With r2SCAN+rVV10, we obtain for the removal of one surface atom as ZnCl2(g) on rearranged form of amorphous InGaZnO4 with OH, after adsorbing 5.2 HCl per nm² (1.16 nm² cell) (remark: not checked against measurements; a rebuilt layer, which a real surface needn't reach; an upper bound; one patch of a glass that a learned potential made) a removal energy (at the easiest site found, with any ligands taken from the surface) of 2.76 eV. With transition-state theory on HSE06-D3(BJ)//r2SCAN+rVV10, we obtain for the reaction [C5H7O2]* + Hf(OtBu)4 → OtBu* + [C5H7O2]Hf(OtBu)3* (Hf(OtBu)4 = tetrakis(tert-butoxo)hafnium) at a full inhibitor layer of acetylacetone (enol) (bound by Hacac + OH* → C5H7O2* + H2O; 3.3 per nm²) on amorphous HfO$_2$ with 6.7 OH per 100 Å² of surface (1.19 nm² cell, gas at 10 Pa) (remark: not checked against measurements; a higher saddle may lie on the way; an unconfirmed saddle; crowded by its periodic images; one patch of a glass that a learned potential made; with estimated vibrations) a Arrhenius activation energy of the reaction from the adsorbed state (250 °C) of 3.61 eV and a log10 of the rate constant of the reaction from the adsorbed state in s⁻¹ (250 °C) of -26.0.